Calculated properties

Within r2SCAN with HSE06 band edges, substitutional Ba on the Ge site in argutite (GeO$_{2}$) (remark: such peaks were too low in GaN) is found to have a luminescence band maximum for radiative capture of an electron by the defect with charge 0 of 1.31 eV. Within PBEsol on rescaled r2SCAN geometries, the Ta-N pair (Ta on Ru's site and interstitial N) in Ru [P63/mmc] (96-site supercell, 3.63 Å apart, sharing 2 host neighbours, N beside 6 Ru) (remark: not checked against measurements) is found to have a binding energy E$_{b}$ (positive values indicate an attractive interaction) of 0.084 eV. Within PBEsol on HSE06 geometries, a Cu interstitial neighboring substitutional Ca on the Al site in sapphire (Al$_{2}$O$_{3}$) (charge +2, spin 1, about C1 symmetry) is found to have a N↑ − N↓ summed over all Al atoms of 0.01 electrons, a N↑ − N↓ summed over all Ca atoms of 0.00 electrons, a N↑ − N↓ summed over all Cu atoms of 0.87 electrons and a N↑ − N↓ summed over all O atoms of 1.12 electrons. An N atom (in C8H19HfN2O2; bonded to 2 C and Hf; one of 2 alike) of the adsorbed product of the step O-Hf(NEtMe)3* + AcOH → O-Hf(NEtMe)2(OAc)* + HNEtMe (earlier: Hf(NEtMe)4 binds at O-H and loses NEtMe as HNEtMe) on α-cristobalite SiO$_{2}$(101) slab with single (Q3) silanols at a coverage of 4.9 nm⁻² (coverage 0.61 per nm²) was studied in r2SCAN ΔSCF on r2SCAN+rVV10 geometries (remark: not checked against measurements; the product may have lower forms), where its N 1s core-electron binding energy (CEBE) relative to that of N with 2 C and one Hf as bonded neighbors in the free TEMAH molecule equals -0.06 eV, its initial-state contribution to the N 1s core-level shift relative to N bonded to 2 C and Hf in gas-phase Hf(NEtMe)4 equals 0.40 eV and its ΔBE_final-state(N 1s) relative to N bonded to 2 C and Hf in TEMAHf(g) equals -0.46 eV.